Simulation summary

Within HSE06 fit to orders, Monte Carlo, Ba2Fe3O6(O2) (I222) (transition: Néel) is found to have a T_N from exchange constants fitted to HSE06 energies of spin configurations of 707 K.